Computed values

Formula & Symmetry & System & Theory & Work function [eV] \\
\hline
Ta$_{8}$Pt (100) & I4/mmm & 14.4 Å thick & r2SCAN+SOC & 4.0 \\